Simulation summary

| formula | system | functional | remark | mean ICOHP of the intact back bonds to Au before the modification (surface Au bonded to 1 H of the added atoms) [eV] | mean ICOHP of the intact back bonds to Au after the modification (surface Au bonded to 1 H of the added atoms) [eV] |
|---|---|---|---|---|---|
| bare Au(100) following hydrogen adsorption, 5.9 × 10¹⁴ cm⁻² H added | 1.34 nm² cell | r²SCAN+rVV10 | from a provisional projection | -0.71 | -0.65 |